DFT results

According to r2SCAN, a zirconium-on-titanium substitution in rhombohedral BaTiO3 has a nearest-neighbor Zr-O distance (charge state 0) of 2.06 Å and an off-center displacement of Zr (charge state 0) of 0.15 Å.